Computed values

Task: estimate the r2SCAN result for ThPd5Al2 (I4/mmm).
Answer: volumetric mass density 10.34 g/cm^3, signed distance to the hull of all other phases (positive above) 6 meV/atom, atomisation energy per atom 5.13 eV atom⁻¹ and D(EF) 0.21 per eV per atom

Q: What does r2SCAN+rVV10 give for monoclinic InTe2Se (P21/m)?
A: The net spin moment is 0.00 μB per atom.